DFT results

Formula, Symmetry, Theory, Energy of formation [eV/atom]
Ba-Mg-Al compound Ba4Mg3Al, P4/mmm, PBEsol, -0.07